crystal & case & functional & slab deformation energy [eV] & molecular deformation energy on adsorption [eV] & adsorbate-slab interaction energy, excluding deformation energies [eV] & nonlocal dispersion contribution to the adsorption energy [eV] & adsorption-induced change in zero-point energy [eV] & highest harmonic wavenumber of the adsorbate [cm-1] \\
\hline
C2H4 adsorbed on chlorinated m-HfO2(-111) (2.3 nm⁻² terminal Cl, 6.9 nm⁻² bridging Cl) & molecularly adsorbed at 0.76 per nm² & r2SCAN+rVV10 & 0.00 & 0.00 & -0.26 & -0.15 & 0.03 & 3217 \\